DFT-r2SCAN predicts that C20H56Br [Cmm2] has a polarization contrast in reflectance at 633 nm of 72 points.
DFT-r2SCAN gives monoclinic OsSi₂S₂ [P2₁/c] (temperature: 300) a κ_L,c(300 K) from DFT (r2SCAN) + phonon BTE of 22.45 W/mK.
DFT-HSE06 predicts that Li6Mg2CdSi3Te12 [I-4] has a computed bandgap energy of 2.52 eV.
r2SCAN+U gives spinel cobalt rhodite a cell volume per atom of 11.1 Å^3/atom.
HSE06 with spin-orbit coupling predicts that monoclinic R-31 [P2₁] has an E_g^dir − E_g (HSE06+SOC) of 0.04 eV, an overall single-axis fraction of the VBM spin texture (HSE06) of 100 %, a HSE06 VBM valley splitting of 0.000 meV, a Rashba contribution to the spin texture at the conduction band edge (HSE06) of 0.00 % and a HSE06 Rashba fraction of the VBM spin texture of 0.00 %.
Meep, on r2SCAN+rVV10 with the gap of HSE06 predicts that Bi12PtIr15Sb5S15 [R3] has a WGP ER (λ = 248 nm) of 38.3 dB and a WGP transmission T (λ = 248 nm) of 43 %.
DFT-r2SCAN gives LaTiPt6 [P4/mmm] a ΔH_f of -0.89 eV per atom.
phonons at Γ and the response to a field (r2SCAN+rVV10) predicts that LuInS2 [R-3m] (temperature: 300, bands: hse06, carriers: electrons, doping: 19) has a static dielectric constant used in AMSET of 42.2 and an effective polar optical phonon energy ħω_po of 23 meV.